Relaxed structures from a DFT study of an O vacancy holding one H in amorphous Sn-Zn oxide (Sn:Zn = 2:1)

They can include metastable forms and reference structures, such as a clean host or a free molecule. Learned potentials proposed many of the starting structures, and made any amorphous part.

A periodic cell (HO94Sn38Zn19, charge -1), relaxed in r2SCAN:
152
Lattice="12.4927 0 0 0 12.4927 0 0 0 12.4927" pbc="T T T"
Sn 4.135 3.793 0.025
O 3.999 5.802 0.014
O 1.61 10.415 0.015
O 0.318 1.02 0.127
O 11.519 3.616 0.128
Sn 3.777 9.832 0.091
O 9.335 1.757 0.172
O 2.885 2.063 0.238
O 8.15 7.122 0.216
O 8.421 4.161 0.254
O 10.789 9.222 0.255
Sn 0.931 2.898 0.394
O 5.861 3.031 0.401
O 10.485 6.133 0.432
O 5.243 8.289 0.394
Sn 7.79 11.619 0.426
O 0.721 7.355 0.46
O 1.585 4.752 0.938
Sn 2.554 6.869 0.974
O 8.16 9.685 1.089
Zn 12.202 10.315 1.128
Sn 9.77 7.821 1.35
Sn 9.864 3.345 1.442
O 11.078 11.955 1.367
O 3.036 8.633 1.831
O 4.927 10.437 1.799
O 2.368 12.398 1.857
O 3.811 3.526 2.168
O 8.312 12.364 2.151
Sn 3.529 1.507 2.298
Zn 5.037 8.569 2.36
O 1.313 2.445 2.473
O 10.864 1.982 2.556
O 11.36 7.713 2.603
O 5.436 0.761 2.685
O 8.199 2.896 2.688
O 9.892 4.867 2.793
O 0.478 10.243 2.891
Sn 2.054 4.363 3.004
O 2.724 6.223 2.979
O 8.615 7.805 3.024
Zn 8.268 9.767 3.094
Sn 10.211 12.397 3.13
Zn 7.351 1.245 3.192
O 10.09 10.37 3.438
O 0.066 4.432 3.531
Zn 2.138 9.175 3.452
Sn 5.102 11.405 3.517
Zn 11.286 5.973 3.63
Zn 1.399 11.93 3.565
O 5.369 7.48 3.782
Sn 12.277 2.404 3.946
Zn 7.177 7.045 3.988
Sn 11.62 9.122 4.045
O 6.77 10.426 3.98
O 3.041 0.831 4.125
O 12.015 0.281 4.164
Sn 8.697 4.1 4.221
O 3.544 10.284 4.306
O 8.909 0.658 4.498
Zn 3.993 6.585 4.643
O 7.089 5.217 4.66
O 2.721 3.753 4.822
O 0.947 8.532 4.824
O 11.15 7.349 5.162
O 10.84 2.642 5.417
O 5.203 11.948 5.438
O 7.76 2.861 5.51
O 9.946 5.049 5.504
O 0.943 1.899 5.578
H 8.405 7.625 5.602
O 1.493 11.449 5.599
O 5.081 2.303 5.738
Sn 3.052 1.899 5.822
O 11.481 10.166 5.774
Zn 0.47 6.91 5.87
Sn 6.063 4.024 6.021
Sn 6.852 9.408 5.985
O 4.544 5.268 6.052
O 2.593 6.821 6.055
O 0.546 4.977 6.161
Sn 3.518 10.976 6.24
Sn 0.054 0.171 6.313
Sn 9.181 1.524 6.329
Zn 6.038 0.771 6.486
Sn 9.655 6.851 6.502
Sn 2.542 4.787 6.625
Zn 0.725 9.691 6.639
O 8.417 10.598 6.713
Sn 11.319 4.072 6.846
O 10.602 0.167 6.883
O 3.428 0.325 7.102
O 5.08 9.935 7.085
O 7.665 0.795 7.422
O 2.509 9.58 7.363
Sn 10.312 10.397 7.361
O 2.921 3.03 7.563
O 9.53 3.132 7.655
O 10.96 5.865 7.734
O 8.262 5.986 7.817
O 0.564 7.761 7.846
Sn 2.575 7.618 7.93
O 10.182 8.372 7.897
O 0.849 0.874 8.032
O 6.376 3.83 7.969
O 12.244 10.963 8.045
O 7.013 8.566 8.06
O 12.325 3.384 8.374
Zn 7.974 11.635 8.427
O 2.405 5.623 8.476
Sn 8.204 4.149 8.848
Zn 2.801 0.922 8.852
O 4.152 7.725 9.049
Sn 5.39 9.369 9.027
Sn 11.574 7.138 9.167
O 9.745 11.027 9.168
O 6.336 11.209 9.238
Sn 7.98 7.416 9.324
Zn 5.386 2.845 9.428
Sn 12.44 12.393 9.487
Zn 2.359 4.087 9.627
O 4.58 1.09 9.707
O 7.307 2.737 10.054
O 9.789 6.929 10.147
Sn 11.692 3.547 10.203
O 1.785 0.066 10.333
O 11.276 1.429 10.347
O 9.767 4.113 10.293
O 7.518 5.578 10.268
O 11.936 8.777 10.297
O 12.244 5.623 10.395
O 4.076 3.853 10.513
O 6.2 7.931 10.451
O 4.228 10.245 10.458
O 8.473 9.062 10.66
Sn 5.32 12.052 10.761
O 1.102 3.275 10.881
Sn 10.273 9.957 10.873
Zn 4.451 7.089 11.001
O 11.805 11.383 11.124
Sn 9.084 5.647 11.574
Zn 0.934 8.743 11.559
O 2.876 8.132 11.683
O 9.321 11.657 11.685
O 6.797 0.607 11.907
O 6.373 10.634 11.933
Sn 7.499 2.498 11.98
Sn 10.844 0.468 12.136
Sn 7.05 8.715 12.14
O 3.966 11.953 12.292
Sn 2.012 12.413 12.32
Zn 12.29 5.817 12.357

A periodic cell (HO94Sn38Zn19, charge -1), relaxed in HSE06:
152
Lattice="12.4927 0 0 0 12.4927 0 0 0 12.4927" pbc="T T T"
Sn 4.131 3.787 0.047
O 3.994 5.792 0.025
O 1.619 10.419 0.015
O 0.325 1.021 0.11
Sn 3.758 9.828 0.094
O 9.348 1.767 0.165
O 2.88 2.067 0.242
O 11.525 3.631 0.165
O 8.44 4.158 0.247
O 8.143 7.141 0.204
O 10.781 9.233 0.253
Sn 0.928 2.892 0.397
O 5.871 3.052 0.376
O 10.461 6.158 0.428
O 0.73 7.309 0.447
O 5.247 8.313 0.377
Sn 7.822 11.631 0.42
O 1.62 4.718 0.942
Sn 2.551 6.845 0.977
O 8.172 9.697 1.079
Zn 12.167 10.334 1.154
Sn 9.752 7.841 1.341
O 11.073 11.989 1.367
Sn 9.863 3.343 1.451
O 3.015 8.602 1.828
O 4.858 10.428 1.804
O 2.355 12.411 1.847
O 8.325 12.372 2.142
O 3.814 3.493 2.172
Sn 3.523 1.491 2.294
Zn 5.013 8.555 2.344
O 1.294 2.443 2.469
O 10.853 1.996 2.576
O 11.33 7.736 2.601
O 5.415 0.739 2.68
O 8.197 2.909 2.69
O 9.893 4.85 2.806
O 0.467 10.243 2.903
Sn 2.055 4.339 2.999
O 2.728 6.187 2.964
O 8.595 7.815 3.004
Zn 8.276 9.784 3.096
Sn 10.217 12.411 3.137
Zn 7.352 1.248 3.169
O 10.105 10.388 3.437
O 0.078 4.428 3.54
Zn 2.129 9.176 3.45
Sn 5.094 11.388 3.509
Zn 11.286 5.977 3.611
Zn 1.385 11.941 3.572
O 5.356 7.461 3.761
Sn 12.274 2.413 3.951
Zn 7.161 7.031 3.962
O 6.756 10.431 3.957
O 3.029 0.847 4.116
Sn 11.617 9.116 4.053
O 12.01 0.296 4.163
Sn 8.689 4.103 4.225
O 3.528 10.3 4.309
O 8.922 0.674 4.493
Zn 4 6.539 4.627
O 7.083 5.204 4.664
O 2.715 3.752 4.816
O 0.934 8.524 4.821
O 11.151 7.328 5.152
O 10.857 2.646 5.434
O 5.18 11.957 5.414
O 7.77 2.865 5.511
O 9.928 5.038 5.52
O 0.949 1.894 5.563
H 8.44 7.624 5.605
O 1.474 11.458 5.613
O 5.089 2.304 5.731
Sn 3.059 1.9 5.809
O 11.466 10.132 5.784
Zn 0.466 6.91 5.893
Sn 6.066 4.014 6.028
O 4.543 5.239 6.046
Sn 6.856 9.385 5.998
O 2.599 6.802 6.059
O 0.547 4.969 6.179
Sn 3.525 10.976 6.234
Sn 0.059 0.197 6.318
Sn 9.196 1.531 6.324
Zn 6.062 0.766 6.441
Sn 9.666 6.847 6.506
Sn 2.538 4.776 6.622
Zn 0.733 9.71 6.628
O 8.431 10.57 6.729
Sn 11.312 4.08 6.846
O 10.614 0.172 6.864
O 3.406 0.318 7.081
O 5.097 9.979 7.107
O 2.527 9.562 7.324
O 7.684 0.78 7.388
Sn 10.32 10.389 7.368
O 2.924 3.022 7.526
O 9.521 3.139 7.654
O 10.973 5.874 7.725
O 8.281 5.995 7.833
Sn 2.587 7.611 7.914
O 0.585 7.751 7.875
O 10.206 8.366 7.89
O 0.841 0.874 8.038
O 6.391 3.831 7.966
O 7.007 8.558 8.079
O 12.237 10.973 8.05
O 12.294 3.38 8.372
Zn 7.973 11.627 8.416
O 2.434 5.62 8.466
Sn 8.209 4.159 8.848
Zn 2.82 0.892 8.85
Sn 5.395 9.376 9.031
O 4.138 7.757 9.05
Sn 11.564 7.146 9.164
O 9.751 11.011 9.167
Sn 7.976 7.416 9.333
O 6.359 11.192 9.279
Zn 5.39 2.843 9.452
Sn 12.444 12.396 9.487
O 4.603 1.063 9.711
Zn 2.355 4.137 9.674
O 7.315 2.76 10.064
O 9.779 6.926 10.14
Sn 11.682 3.554 10.193
O 1.78 0.063 10.336
O 9.769 4.124 10.296
O 7.524 5.583 10.266
O 11.92 8.767 10.309
O 11.288 1.433 10.351
O 12.225 5.626 10.38
O 4.062 3.829 10.542
O 6.209 7.944 10.454
O 4.257 10.237 10.479
O 8.485 9.06 10.668
Sn 5.335 12.043 10.782
O 1.074 3.303 10.894
Sn 10.277 9.961 10.87
Zn 4.462 7.12 11.025
O 11.799 11.393 11.112
Sn 9.074 5.657 11.575
Zn 0.927 8.732 11.578
O 2.874 8.132 11.7
O 9.339 11.665 11.682
O 6.817 0.617 11.914
Sn 7.509 2.506 11.979
O 6.39 10.657 11.965
Sn 10.851 0.476 12.127
Sn 7.054 8.737 12.134
Zn 12.258 5.801 12.347
O 3.956 11.943 12.281
Sn 2.013 12.411 12.316

A periodic cell (HO94Sn38Zn19, charge +1), relaxed in r2SCAN:
152
Lattice="12.4927 0 0 0 12.4927 0 0 0 12.4927" pbc="T T T"
Sn 4.076 3.913 0.137
O 4.222 5.944 0.132
O 0.317 0.997 0.176
O 9.357 1.801 0.161
O 11.597 3.728 0.21
O 8.051 7.161 0.168
O 10.81 9.196 0.189
O 2.914 1.964 0.258
O 8.398 4.192 0.278
Sn 0.953 2.868 0.392
O 5.775 3.027 0.365
O 10.407 6.191 0.388
O 5.208 8.615 0.431
O 0.774 7.216 0.51
Sn 7.777 11.648 0.478
O 1.98 4.589 0.809
Sn 2.659 6.919 1
O 8.21 9.685 1.026
Zn 12.095 10.312 1.133
Sn 9.691 7.869 1.308
Sn 9.884 3.37 1.435
O 11.04 11.962 1.398
O 3.078 8.806 1.799
O 2.377 12.334 1.928
Sn 3.55 1.494 2.243
O 8.287 12.36 2.22
O 3.901 3.487 2.262
Zn 5.052 8.772 2.403
O 1.389 2.405 2.5
O 11.306 7.786 2.533
O 5.491 0.779 2.57
O 10.868 2.001 2.573
O 8.2 2.92 2.664
O 6.102 10.381 2.715
O 9.905 4.886 2.768
O 8.527 7.754 2.935
O 0.408 10.222 2.866
Sn 2.131 4.346 2.991
O 2.656 6.258 2.958
Zn 8.051 9.749 3.09
Zn 7.393 1.294 3.248
Sn 10.175 12.377 3.171
O 0.126 4.444 3.426
Zn 2.089 9.191 3.421
Zn 11.321 6.002 3.501
O 9.952 10.35 3.48
Zn 1.232 11.911 3.502
O 5.227 7.369 3.599
Zn 7.025 6.918 3.681
Sn 5.029 11.687 3.723
Sn 12.285 2.438 3.938
O 3.409 0.66 4.141
Sn 11.541 9.113 4.053
O 11.986 0.27 4.176
Sn 8.667 4.144 4.181
O 3.641 10.344 4.387
O 8.918 0.679 4.553
O 7.027 5.21 4.612
Zn 3.995 6.575 4.696
O 2.754 3.716 4.811
O 0.949 8.597 4.832
O 7.34 8.977 4.891
O 11.209 7.292 5.065
H 8.1 8.434 5.256
O 1.088 1.783 5.441
O 6.076 11.779 5.427
O 10.971 2.595 5.508
O 7.781 2.888 5.501
O 9.922 5.023 5.467
O 1.429 11.453 5.574
O 5.156 2.241 5.699
Sn 3.141 1.875 5.754
Zn 0.491 6.863 5.776
O 11.394 10.111 5.822
Sn 6.068 4.012 6.018
O 0.558 4.933 6.138
O 4.515 5.223 6.069
O 2.573 6.787 6.069
Sn 0.036 0.234 6.315
Sn 9.505 6.926 6.312
Sn 3.255 10.88 6.307
Sn 9.163 1.561 6.383
Sn 6.802 10.112 6.409
Sn 2.529 4.711 6.644
Zn 0.574 9.574 6.716
Zn 5.946 0.806 6.755
Sn 11.266 4.147 6.845
O 10.62 0.211 6.944
O 8.477 10.939 6.894
O 3.724 0.235 6.972
O 4.913 9.947 7.08
O 2.971 2.912 7.51
O 2.373 9.548 7.471
Sn 10.329 10.466 7.465
O 7.656 0.94 7.589
O 10.862 5.973 7.627
O 9.503 3.19 7.668
O 8.172 6.036 7.777
O 0.508 7.724 7.806
Sn 2.505 7.555 7.945
O 0.98 0.826 8.011
O 6.316 3.83 7.974
O 10.051 8.479 8.031
O 6.949 8.707 7.963
O 12.263 10.997 8.072
O 12.291 3.395 8.344
O 2.391 5.577 8.48
Zn 8.069 11.917 8.744
Zn 2.842 1.049 8.789
Sn 8.143 4.202 8.842
O 4.12 7.705 9.011
Sn 5.323 9.363 9.047
Sn 11.491 7.15 9.12
Sn 8.053 7.518 9.207
O 6.292 11.261 9.158
O 9.8 11.184 9.254
Zn 5.323 2.98 9.536
Sn 0.021 12.42 9.523
O 4.572 1.148 9.723
Zn 2.243 4.268 9.825
O 7.244 2.824 10.099
Sn 11.647 3.553 10.166
O 7.465 5.669 10.218
O 9.764 6.938 10.16
O 9.731 4.136 10.306
O 12.254 5.632 10.334
O 11.919 8.778 10.26
O 1.854 0.114 10.366
O 11.306 1.437 10.355
O 6.154 7.991 10.406
O 4.142 10.324 10.353
O 4.008 4.031 10.607
O 8.447 9.119 10.572
Sn 5.318 12.102 10.773
O 1.047 3.238 10.882
Zn 4.473 6.922 10.885
Sn 10.274 9.985 10.864
O 11.822 11.403 11.149
Sn 8.984 5.679 11.558
O 2.832 8.003 11.59
Zn 0.78 8.629 11.622
O 9.306 11.672 11.723
O 6.803 0.643 11.919
O 6.404 10.705 11.876
Sn 7.465 2.547 12.018
Sn 10.835 0.471 12.147
Sn 7.033 8.778 12.078
Zn 12.182 5.834 12.296
Sn 3.607 9.743 12.299
O 1.589 10.372 12.412
O 3.996 11.805 12.395
Sn 2.025 12.398 12.357

A periodic cell (HO94Sn38Zn19, charge +1), relaxed in HSE06:
152
Lattice="12.4927 0 0 0 12.4927 0 0 0 12.4927" pbc="T T T"
Sn 4.068 3.896 0.142
O 4.207 5.922 0.129
O 0.326 0.983 0.162
O 9.365 1.802 0.162
O 11.601 3.716 0.246
O 8.048 7.174 0.154
O 10.758 9.192 0.185
O 2.907 1.945 0.262
O 5.786 3.052 0.338
O 8.416 4.184 0.269
Sn 0.95 2.851 0.387
O 10.391 6.193 0.387
O 5.221 8.639 0.425
O 0.797 7.195 0.491
Sn 7.798 11.657 0.47
O 1.99 4.547 0.806
Sn 2.673 6.919 0.992
O 8.195 9.699 1.02
Zn 11.909 10.296 1.244
Sn 9.664 7.856 1.304
Sn 9.887 3.367 1.438
O 11.016 12.019 1.412
O 3.08 8.785 1.799
O 2.369 12.327 1.92
Sn 3.533 1.472 2.237
O 8.281 12.35 2.222
O 3.896 3.45 2.252
Zn 5.05 8.77 2.4
O 1.375 2.395 2.494
O 11.278 7.815 2.521
O 5.467 0.764 2.572
O 10.85 2.022 2.609
O 8.197 2.929 2.661
O 6.083 10.381 2.742
O 9.9 4.873 2.773
O 2.673 6.221 2.928
O 8.502 7.768 2.915
O 0.385 10.215 2.877
Sn 2.136 4.322 2.972
Zn 8.056 9.764 3.085
Zn 7.385 1.3 3.215
Sn 10.167 12.4 3.19
O 0.144 4.434 3.43
Zn 2.071 9.182 3.406
Zn 11.328 5.998 3.47
O 9.985 10.368 3.465
Zn 1.204 11.912 3.497
O 5.232 7.391 3.627
Zn 7.024 6.926 3.717
Sn 5.024 11.687 3.733
Sn 12.288 2.449 3.942
O 3.414 0.671 4.137
Sn 11.538 9.09 4.077
O 11.976 0.285 4.177
Sn 8.66 4.139 4.179
O 3.625 10.377 4.396
O 8.921 0.703 4.556
O 7.027 5.196 4.617
Zn 3.998 6.543 4.681
O 2.747 3.715 4.798
O 0.942 8.6 4.835
O 7.36 9.005 4.904
O 11.226 7.254 5.029
H 8.113 8.464 5.263
O 1.097 1.776 5.419
O 6.078 11.772 5.425
O 11 2.597 5.532
O 7.789 2.894 5.505
O 9.907 5.002 5.472
O 1.397 11.448 5.597
Sn 3.146 1.88 5.741
O 5.159 2.252 5.7
Zn 0.482 6.863 5.806
O 11.355 10.039 5.854
Sn 6.076 4.013 6.027
O 4.513 5.197 6.059
O 2.576 6.771 6.071
O 0.56 4.925 6.152
Sn 0.04 0.267 6.314
Sn 9.491 6.914 6.279
Sn 3.241 10.884 6.306
Sn 9.195 1.583 6.381
Sn 6.801 10.112 6.421
Sn 2.526 4.705 6.634
Zn 6.019 0.831 6.687
Zn 0.572 9.59 6.729
Sn 11.261 4.167 6.849
O 10.631 0.206 6.915
O 8.473 10.918 6.917
O 3.676 0.233 6.951
O 4.921 9.981 7.091
O 2.389 9.53 7.443
O 2.961 2.911 7.477
Sn 10.325 10.46 7.486
O 7.699 0.945 7.568
O 10.877 6.008 7.598
O 9.501 3.21 7.667
O 8.194 6.031 7.798
O 0.525 7.725 7.837
Sn 2.515 7.544 7.932
O 0.956 0.825 8.017
O 6.334 3.829 7.971
O 6.944 8.701 7.964
O 10.04 8.501 8.102
O 12.245 10.991 8.093
O 12.264 3.405 8.344
O 2.412 5.57 8.466
Zn 8.071 11.925 8.739
Zn 2.851 1.009 8.781
Sn 8.146 4.219 8.847
O 4.113 7.726 9.004
Sn 5.332 9.363 9.043
Sn 11.482 7.161 9.121
Sn 8.09 7.532 9.192
O 6.308 11.25 9.176
O 9.803 11.196 9.261
Sn 0.017 12.414 9.526
Zn 5.331 2.968 9.553
O 4.587 1.124 9.723
Zn 2.24 4.274 9.83
O 7.254 2.845 10.106
Sn 11.637 3.559 10.159
O 7.477 5.683 10.217
O 9.767 6.924 10.163
O 9.733 4.138 10.31
O 12.232 5.632 10.32
O 11.907 8.763 10.291
O 1.842 0.112 10.364
O 11.316 1.437 10.358
O 6.16 8.009 10.404
O 4.17 10.322 10.351
O 3.987 3.987 10.623
O 8.462 9.113 10.573
Sn 5.334 12.096 10.776
O 1.018 3.261 10.89
Zn 4.492 6.946 10.898
Sn 10.28 9.985 10.85
O 11.816 11.405 11.145
Sn 8.977 5.682 11.556
O 2.862 7.997 11.602
Zn 0.795 8.659 11.646
O 9.326 11.671 11.733
O 6.822 0.65 11.92
O 6.424 10.722 11.878
Sn 7.474 2.553 12.016
Sn 10.842 0.476 12.136
Sn 7.042 8.795 12.065
Zn 12.169 5.838 12.282
Sn 3.629 9.745 12.279
Sn 2.032 12.382 12.349
O 1.657 10.368 12.366
O 4.005 11.806 12.377

A periodic cell (HO94Sn38Zn19, charge +1), relaxed in r2SCAN:
152
Lattice="12.4927 0 0 0 12.4927 0 0 0 12.4927" pbc="T T T"
O 4.129 5.947 0.045
O 0.249 1.05 0.136
Sn 4.04 3.916 0.076
O 9.3 1.774 0.208
O 2.826 2.023 0.191
O 11.523 3.754 0.245
O 8.025 7.206 0.203
O 10.871 9.257 0.181
O 5.785 3.159 0.333
O 8.405 4.2 0.314
Sn 0.889 2.915 0.392
O 10.388 6.285 0.413
O 5.16 8.567 0.399
Sn 7.762 11.736 0.512
O 0.71 7.284 0.57
O 1.841 4.68 0.824
Sn 2.608 6.932 0.965
O 8.268 9.708 1.011
Zn 12.193 10.393 1.099
Sn 9.669 8.007 1.249
O 11.023 11.964 1.365
Sn 9.829 3.327 1.495
O 3.07 8.814 1.778
O 2.224 12.378 1.854
O 5.22 0.64 2.121
Sn 3.434 1.518 2.156
O 3.827 3.527 2.175
O 8.267 12.273 2.333
Zn 5.057 8.703 2.379
O 1.344 2.461 2.478
O 10.901 1.985 2.571
O 11.133 7.783 2.631
O 6.098 10.332 2.64
O 8.213 2.772 2.78
O 9.848 4.864 2.821
O 2.706 6.295 2.942
O 8.389 7.884 2.935
O 0.405 10.228 2.876
Sn 2.104 4.4 2.966
Zn 7.996 10.063 3.066
Sn 10.245 12.383 3.161
O 0.097 4.49 3.443
Zn 2.095 9.198 3.411
O 9.941 10.35 3.496
Sn 5.018 11.748 3.519
Zn 1.3 11.915 3.516
Zn 11.261 5.995 3.553
Zn 7.465 1.159 3.662
H 8.965 7.876 3.719
O 5.257 7.561 3.832
Sn 12.296 2.461 3.944
O 3.338 0.746 4.061
Sn 11.556 9.156 4.071
O 12.047 0.276 4.165
Sn 8.66 4.078 4.244
Zn 6.98 7.013 4.236
O 3.666 10.424 4.293
O 6.996 5.123 4.624
O 9.145 0.627 4.654
Zn 3.946 6.594 4.69
O 2.732 3.768 4.784
O 0.925 8.549 4.793
O 6.339 12.439 4.783
O 11.111 7.361 5.165
O 1.066 1.831 5.461
O 10.938 2.651 5.471
O 9.887 5.063 5.528
O 8.248 7.83 5.5
O 7.802 2.829 5.571
O 1.509 11.445 5.563
Sn 3.141 1.904 5.71
O 5.126 2.321 5.688
Zn 0.457 6.884 5.809
O 11.493 10.235 5.79
Sn 7.096 9.585 5.994
Sn 6.047 4.024 6.059
O 0.537 4.951 6.134
O 4.509 5.265 6.092
O 2.532 6.786 6.065
Sn 0.08 0.194 6.272
Sn 3.376 10.882 6.255
Zn 6.007 0.753 6.532
Sn 9.214 1.535 6.459
Sn 9.629 6.858 6.519
Sn 2.525 4.727 6.631
Zn 0.643 9.61 6.724
O 8.513 10.751 6.836
O 3.795 0.269 6.878
Sn 11.31 4.1 6.859
O 10.714 0.257 7.05
O 5.099 10.177 7.01
O 2.467 9.516 7.374
Sn 10.37 10.453 7.434
O 7.654 0.851 7.522
O 2.948 2.929 7.488
O 9.543 3.18 7.718
O 10.937 5.872 7.753
O 8.222 6.047 7.808
O 0.517 7.751 7.835
Sn 2.518 7.551 7.944
O 10.139 8.402 7.879
O 6.953 8.638 7.95
O 1.023 0.783 7.964
O 6.341 3.869 8.005
O 12.288 10.944 8.1
O 12.339 3.376 8.368
O 2.379 5.577 8.478
Zn 7.996 11.74 8.564
Zn 2.869 1.001 8.743
Sn 8.165 4.197 8.873
Sn 5.345 9.452 8.922
O 4.15 7.749 8.971
Sn 11.504 7.161 9.177
O 9.773 11.122 9.214
Sn 7.932 7.493 9.286
O 6.346 11.223 9.319
Zn 5.342 2.925 9.52
Sn 12.468 12.458 9.466
O 4.556 1.118 9.726
Zn 2.243 4.187 9.754
O 7.266 2.805 10.094
O 9.717 6.963 10.144
Sn 11.628 3.587 10.165
O 1.8 0.135 10.329
O 11.256 1.475 10.318
O 9.718 4.167 10.337
O 7.449 5.65 10.256
O 11.872 8.816 10.251
O 4.157 10.3 10.342
O 12.217 5.662 10.403
O 6.144 8.038 10.403
O 3.986 3.956 10.554
O 8.432 9.133 10.61
Sn 5.298 12.094 10.813
O 1.005 3.284 10.891
Zn 4.445 7.02 10.865
Sn 10.242 10.033 10.868
O 11.785 11.454 11.11
Sn 8.981 5.71 11.602
O 2.755 8.028 11.566
Zn 0.705 8.647 11.637
O 9.265 11.708 11.716
O 6.771 0.681 11.931
Sn 7.442 2.574 12.025
O 6.339 10.746 12.036
Sn 10.802 0.502 12.114
Sn 6.997 8.833 12.09
Sn 3.565 9.752 12.275
O 3.892 11.8 12.35
Sn 1.939 12.419 12.305
Zn 12.173 5.829 12.381
O 1.509 10.384 12.407

A periodic cell (HO94Sn38Zn19, charge +1), relaxed in HSE06:
152
Lattice="12.4927 0 0 0 12.4927 0 0 0 12.4927" pbc="T T T"
O 4.109 5.938 0.043
O 0.254 1.049 0.118
Sn 4.035 3.91 0.093
O 9.314 1.782 0.204
O 2.813 2.01 0.197
O 8.027 7.222 0.193
O 10.855 9.269 0.184
O 5.797 3.193 0.308
O 11.53 3.755 0.288
O 8.43 4.195 0.302
Sn 0.886 2.908 0.387
O 10.376 6.301 0.402
O 5.166 8.594 0.391
O 0.726 7.253 0.547
Sn 7.786 11.744 0.499
O 1.86 4.645 0.822
Sn 2.612 6.926 0.964
O 8.267 9.716 1
Zn 12.17 10.406 1.111
Sn 9.661 8.015 1.241
O 11.025 11.995 1.368
Sn 9.835 3.326 1.502
O 3.07 8.796 1.775
O 2.201 12.381 1.852
O 5.17 0.612 2.107
Sn 3.407 1.504 2.157
O 3.819 3.498 2.17
O 8.281 12.271 2.317
Zn 5.062 8.704 2.38
O 1.331 2.458 2.474
O 10.892 1.995 2.592
O 11.112 7.796 2.629
O 6.09 10.33 2.672
O 8.216 2.789 2.777
O 9.846 4.851 2.831
O 2.704 6.266 2.918
O 8.389 7.901 2.926
O 0.391 10.223 2.885
Sn 2.103 4.38 2.955
Zn 8.003 10.079 3.051
Sn 10.256 12.389 3.167
Zn 2.078 9.189 3.399
O 0.109 4.482 3.455
Zn 11.257 5.995 3.543
O 9.958 10.367 3.498
Sn 5.015 11.752 3.52
Zn 1.279 11.914 3.524
Zn 7.489 1.162 3.644
H 8.958 7.882 3.71
O 5.255 7.531 3.81
Sn 12.295 2.467 3.946
O 3.341 0.767 4.063
Sn 11.55 9.148 4.077
O 12.042 0.286 4.172
Sn 8.651 4.082 4.246
Zn 6.979 7.01 4.236
O 3.657 10.462 4.306
O 9.16 0.645 4.644
O 6.994 5.113 4.637
Zn 3.952 6.558 4.676
O 2.728 3.772 4.775
O 0.911 8.534 4.779
O 6.335 12.467 4.752
O 11.105 7.343 5.154
O 1.07 1.831 5.446
O 10.957 2.657 5.484
O 9.87 5.054 5.537
O 8.256 7.814 5.498
O 7.812 2.83 5.569
O 1.486 11.448 5.586
Sn 3.143 1.914 5.706
O 5.125 2.33 5.715
Zn 0.452 6.888 5.83
O 11.477 10.19 5.803
Sn 7.098 9.567 6.008
Sn 6.051 4.024 6.071
O 0.537 4.952 6.146
O 4.507 5.244 6.09
O 2.539 6.775 6.065
Sn 0.088 0.226 6.277
Sn 3.366 10.889 6.262
Sn 9.237 1.547 6.45
Zn 6.061 0.78 6.494
Sn 9.631 6.857 6.517
Sn 2.52 4.726 6.624
Zn 0.639 9.623 6.732
O 8.522 10.722 6.847
O 3.746 0.274 6.873
Sn 11.305 4.113 6.854
O 10.723 0.257 7.022
O 5.076 10.204 7.044
O 2.467 9.498 7.342
Sn 10.374 10.442 7.44
O 7.691 0.843 7.503
O 2.932 2.936 7.461
O 9.538 3.192 7.712
O 10.945 5.884 7.737
O 8.239 6.055 7.823
Sn 2.527 7.545 7.929
O 0.532 7.744 7.859
O 10.152 8.395 7.871
O 1.005 0.785 7.978
O 6.362 3.87 8.004
O 6.943 8.628 7.962
O 12.273 10.949 8.113
O 12.313 3.378 8.358
O 2.399 5.578 8.467
Zn 7.997 11.731 8.555
Zn 2.881 0.961 8.742
Sn 8.173 4.205 8.875
Sn 5.345 9.458 8.924
O 4.134 7.776 8.975
Sn 11.494 7.163 9.171
O 9.775 11.102 9.214
Sn 7.929 7.492 9.293
O 6.359 11.21 9.344
Sn 12.47 12.452 9.474
Zn 5.35 2.918 9.551
O 4.57 1.094 9.739
Zn 2.244 4.205 9.766
O 7.277 2.827 10.108
Sn 11.621 3.589 10.146
O 9.708 6.959 10.134
O 1.794 0.119 10.335
O 11.269 1.472 10.319
O 9.725 4.175 10.332
O 7.46 5.655 10.255
O 11.853 8.799 10.267
O 12.194 5.661 10.387
O 6.15 8.045 10.405
O 4.179 10.295 10.356
O 3.969 3.924 10.581
O 8.443 9.124 10.617
Sn 5.31 12.084 10.826
O 0.977 3.311 10.898
Zn 4.448 7.043 10.874
Sn 10.245 10.032 10.868
O 11.777 11.457 11.105
Sn 8.979 5.717 11.6
O 2.764 8.036 11.579
Zn 0.713 8.647 11.637
O 9.282 11.713 11.716
O 6.784 0.69 11.942
Sn 7.451 2.581 12.03
O 6.358 10.761 12.046
Sn 10.809 0.508 12.109
Sn 7.001 8.847 12.083
Sn 3.563 9.752 12.274
O 3.884 11.786 12.342
Sn 1.941 12.415 12.306
Zn 12.156 5.817 12.368
O 1.516 10.386 12.409
